Compound  Space group  Method  Result
K2NiCoCl6  P-3m1  r²SCAN+U+rVV10  ρ<sub>calc</sub> 2.89 g cm⁻³; energy above the lowest-energy combination of other phases 15 meV atom⁻¹
CoTiO<sub>2</sub>(OH)<sub>3</sub>  Cm  r²SCAN+rVV10  formation energy from the elements -1.76 eV atom⁻¹